First-principles data

TaSiC2 [P3m1] | PET-MAD-S 1.6 (machine-learned potential) | softest optical mode frequency at q = 0 (negative if unstable) 181.0 cm⁻¹
CdI2-type MgI2 [P-3m1] | optB88-vdW | softest optical mode frequency at q = 0 (negative if unstable) 66.59 cm⁻¹
TaNb2HfC4 [R3m] | PET-OMat-S (machine-learned potential) | softest optical mode frequency at q = 0 (negative if unstable) 94.90 cm⁻¹
CuPt-ordered In2PAs | PW91 | softest optical mode frequency at q = 0 (negative if unstable) 47.33 cm⁻¹